* In1 Nb1 (P2<sub>1</sub>/m, no. 11): r2SCAN density of states within about 0.2 eV of the Fermi energy 0.376 states/eV per atom, mean carrier speed at the Fermi energy 4.182 10⁵ m/s, Drude plasma energy ħω_p averaged over directions 3.290 eV, bulk resistivity × MFP, directional mean 23.50 10⁻¹⁶ Ω m²
* Ga1 Ru1 Ti1 (Imma, no. 74), on the lattice of ScRuGa: r²SCAN-L density of states within about 0.2 eV of the Fermi energy 1.193 states/eV per atom
* Cr5 Ti1 (C2/m, no. 12), on the lattice of TiV5: HSE06 density of states within about 0.2 eV of the Fermi energy 0.557 states/eV per atom
* Bi2 Ga2 S1 Te5 (R3m, no. 160): r²SCAN+rVV10 density of states within about 0.2 eV of the Fermi energy 0.133 states/eV per atom
* SnGe (P63mc), +1% uniaxial strain along [0001]: PBEsol density of states within about 0.2 eV of the Fermi energy 0.045 states/eV per atom, E<sub>strained</sub> − E<sub>unstrained</sub> 0.930 meV atom⁻¹, σ (uniaxial, tension positive) 1.049 GPa
* C3 Mo2 Ti1 V3 (P3m1, no. 156): r2SCAN density of states within about 0.2 eV of the Fermi energy 0.576 states/eV per atom
* NbPd2 (Immm): HSE06 density of states within about 0.2 eV of the Fermi energy 0.482 states/eV per atom, mean carrier speed at the Fermi energy 6.766 10⁵ m/s
* Pd1 Sb2 (Pnnm, no. 58), +2.4% uniaxial strain along [010]: r2SCAN density of states within about 0.2 eV of the Fermi energy 0.380 states/eV per atom, E<sub>strained</sub> − E<sub>unstrained</sub> 5.944 meV atom⁻¹, σ (uniaxial, tension positive) 3.252 GPa